Computed values

| Compound | Space group | System | Method | Remark | Result |
|---|---|---|---|---|---|
| monoclinic (P21/c) Hf0.5Zr0.5O2 with Sn on 6.25% of the cation sites | - | clamped to the polar phase's (001) plane at +2% biaxial strain, in its own lowest orientation, one quasi-random Hf15Zr15Sn2O64 cell | r2SCAN+rVV10 | - | average AIM (Bader) charge of Sn 2.61 e; average AIM (Bader) charge of Hf 2.72 e; average AIM (Bader) charge of Zr 2.69 e; average AIM (Bader) charge of O -1.35 e |
| gaseous Si(iPr)3 | - | name: triisopropylsilicon | ωB97X-D3(BJ) | - | zero-point energy 7.723 eV |
| loss of one N(CH3)2 ligand from Al(N(CH3)2)2(Cp)* to give Al(N(CH3)2)(Cp)* and N(CH3)2* on the Al/Sc termination of Al3Sc(111) | - | - | harmonic transition-state theory on RPBE//rev-vdW-DF2 | - | log10 of the rate constant of the forward reaction in s⁻¹ at 200 °C 7.4; log10 of the rate constant of the forward reaction in s⁻¹ at 300 °C 8.5; log10 of the rate constant of the forward reaction in s⁻¹ at 400 °C 9.2; log10 kb (s⁻¹ per site, unit coverages) at 300 °C 4.0; log10 of the reaction probability per gas-surface collision at 300 °C -11.2 |
| isolated neutral Be–Sc atom pair | - | lowest state found, E(AB) − E(A) − E(B) | scalar-relativistic r2SCAN | not checked against measurements | interaction potential at an internuclear distance of 0.7 Å 95.44 eV; interaction potential at an internuclear distance of 0.8 Å 59.65 eV; interaction potential at an internuclear distance of 0.9 Å 36.98 eV; interaction potential at an internuclear distance of 1 Å 23.13 eV; interaction potential at an internuclear distance of 1.1 Å 14.84 eV; interaction potential at an internuclear distance of 1.2 Å 9.905 eV |
| alpha-Al2O3 | - | H at an interstitial site, charge 0, spin 1/2, about S6 symmetry, nucleus: Al with 6 O at 1.85 to 1.97 Å, 5.51 Å from the atom with the most spin, mean of 6 alike | PBEsol on HSE06 geometries | this charge is never the stable one | ²⁷Al nuclear quadrupole coupling constant (NQCC) 1.88 MHz; atomic spin population (Voronoi partitioning) 0.000 electrons |
| amorphous In2O3 | - | O atom (of a hydroxyl; neighbours In at 2.17 Å (which has 6 O), In at 2.37 Å (6 O), In at 2.45 Å (5 O); H at 0.976 Å; 0.98 Å from the defect) at an O vacancy holding two H (charge +2; as one H on metal and a hydroxyl; the missing O was bonded to 4 In; nearest metals In at 2.0 Å, In at 2.3 Å, In at 2.4 Å, In at 3.0 Å and In at 3.7 Å) | HSE06 ΔSCF on r2SCAN geometries | a learned potential made the glass; without the cell's charged background, about 0.2 eV higher per unit of positive charge | ΔBE(O 1s) relative to the O mean in the defect-free film 1.75 eV |
| TiCl4 on an amorphous InGaZnO4 film surface with [OH] = 6.9 nm⁻² | - | adsorbed as the whole molecule, 0.86 per square nanometre | r2SCAN+rVV10 | one small patch, and a learned potential made the glass; the surface is metastable, as it has a lower form; a bond of the surface opens | Bader charge on the adsorbate (net, positive for electron loss) -0.44 e; VL shift upon adsorption 0.87 eV |
| W(110) whose terrace holds 3.5 Br atoms per nm² | - | etch step *WBr + *Br → WBr2(g) (the W is an adatom, and takes Br from the terrace), 1.13 nm² surface cell | r2SCAN+rVV10 | - | transition-state Bader charge of the reacting Br atom -0.56 e |
| bare monoclinic HfO2(001) substrate | - | ordered monolayer of the carboxylic acid C3H6O2 (R-COOH → RCOO* + H*, R = ethyl, H* on a surface anion) | optB88-vdW on rev-vdW-DF2 geometries | this kind of calculation missed its lab check; at one density or more, includes a rearrangement of the surface | grafting density σ with the lower energy per molecule (tested at 2.53 and 3.79) 2.53 molecules/nm² |
| Mo3Si | Pm-3n | Cl at the Si position | r2SCAN meta-GGA | not checked against measurements | formation energy relative to the most stable Cl site in the extreme Mo-rich limit, where a native defect has zero formation energy 0.00 eV; formation energy relative to the most stable Cl site in the extreme Si-rich limit, where a native defect has zero formation energy 2.51 eV; ΔEf relative to the most stable Cl site (midpoint chemical potentials) 0.56 eV |
| perovskite LaPdO3 | - | structure optimized with r2SCAN, axes chosen so that b > a > c | LAK + Boltzmann transport with a constant relaxation time | the same calculation in r2SCAN missed its lab check on Hall coefficients for a constant mean free path; the mean Hall coefficient's sign depends on the scattering that is assumed; so anisotropic that a polycrystal's value can lie far from the mean | ordinary RH at 295 K (H ∥ a, low-field limit, negative if electron-like) -0.701 ×10⁻¹⁰ m³/C; weak-field ordinary Hall coefficient at 295 K with the magnetic field along the b axis 2.24 ×10⁻¹⁰ m³/C; weak-field ordinary Hall constant at 295 K for a c-axis field (positive if hole-like) -0.069 ×10⁻¹⁰ m³/C; orientation-averaged normal Hall coefficient at 295 K (low field, negative for n-type conduction) 0.489 ×10⁻¹⁰ m³/C |
| Hf0.5Zr0.5O2, tetragonal, S.G. P42/nmc, 12.5% of cation sites occupied by Ce | - | lattice-matched to the polar phase's (111) plane under +2% biaxial strain, own minimum-energy orientation, cation disorder from a single Hf14Zr14Ce4O64 SQS | r2SCAN meta-GGA | not checked against measurements; the tetragonal cell is distorted, and is tetragonal only on average | shortest lattice parameter of the pseudocubic cell 5.150 Å; intermediate pseudo-cubic cell parameter 5.170 Å; length of the longest pseudocubic cell edge 5.278 Å |
| gas-phase reaction GaCl3(NCMe) → GaCl3 + MeCN | - | NCMe: acetonitrile | CCSD(T)//PBE0-D3(BJ) | - | BDE at 298 K 85.7 kJ/mol |
| gas-phase dissociative ionization e⁻ + ZnEt(NHtBu) → Zn(NHtBu)⁺ + C2H5 + 2 e⁻ | - | - | ωB97M-V//ωB97X-D3(BJ) | not checked against measurements | thermochemical onset at 0 K 10.40 eV |
| interstitial B at the metastable form of the coincidence interface of IrAl(110) with O-terminated α-quartz SiO2(0001) | - | interfacial solute density of one atom per 1.27 nm², 10:6 surface cells in coincidence at 0°, SiO2 side strained by 1.4% and -0.6% | RPBE | the same calculation in r2SCAN missed its lab check; an idealized interface, with no sites tried inside the SiO2; the partner has distorted; the clean interface may be only metastable; the conductor would break within itself first; the fracture surfaces are metastable; the bare oxygen-rich face may have a lower form | ΔW_sep per solute atom (Rice-Wang), solute on the IrAl fracture surface, negative for embrittlement 0.16 eV |
| Cu | Fm-3m | cleavage through a sheet of Sb on Cu sites in the (100) plane, 3.92 Sb per nm² or 1 per 4 primitive cells of the plane, neutral cell, cut between atomic planes 1.79 Å apart | PBEsol on rescaled r2SCAN geometries | the same calculation in r2SCAN missed its lab check | segregation energy per Sb atom from the bulk to the relaxed fracture surface (negative for an embrittler) -1.81 eV; relative change in relaxed W_sep vs. the pure crystal -31.4 % |